Calculated properties

Within a fit to the RPA's screening (on r2SCAN's bands), strontium magnesium selenide (Sr₃Mg₅Se₈) (space group R-3m, #166) is found to have a range-separation parameter of 1.22 Å⁻¹. Within a fit to the RPA's screening (on r2SCAN's bands), mercury zinc oxide (HgZn₆O₇) (space group P6₃, #173) is found to have a range-separation parameter of 1.34 Å⁻¹. SnGaInZnAs₂P₂ (space group P1, #1) was studied in a fit to the RPA's screening (on r2SCAN's bands), where its range-separation parameter equals 1.20 Å⁻¹. SnTe (space group P63mc) was studied in a fit to the RPA's screening (on r2SCAN's bands), where its range-separation parameter equals 1.05 Å⁻¹. Within a fit to the RPA's screening (on r2SCAN's bands), Al₂Li₂GeTe₆ (space group C2, #5) is found to have a range-separation parameter of 1.11 Å⁻¹. Within a fit to the RPA's screening (on r2SCAN's bands), Mg11InSe8S4 (space group P1) is found to have a range-separation parameter of 1.15 Å⁻¹. Mg₂SeS (space group R-3m, #166) was studied in a fit to the RPA's screening (on r2SCAN's bands), where its range-separation parameter equals 1.26 Å⁻¹. Within a fit to the RPA's screening (on r2SCAN's bands), Cd2SnSiAs4 (space group I-4) is found to have a range-separation parameter of 1.18 Å⁻¹. sodium mercury telluride (Na₈HgTe₄) (space group P4/mmm, #123) was studied in a fit to the RPA's screening (on r2SCAN's bands), where its range-separation parameter equals 1.02 Å⁻¹. Within a fit to the RPA's screening (on r2SCAN's bands), tin difluoride (space group Pbcn, #60) is found to have a range-separation parameter of 1.24 Å⁻¹. Within a fit to the RPA's screening (on r2SCAN's bands), vanadium tungsten oxide (V₂W₂O₁₁) (space group C2/m, #12) is found to have a range-separation parameter of 1.29 Å⁻¹. Al₄SeS₃ (space group P6₃/mmc, #194) was studied in a fit to the RPA's screening (on r2SCAN's bands), where its range-separation parameter equals 1.19 Å⁻¹.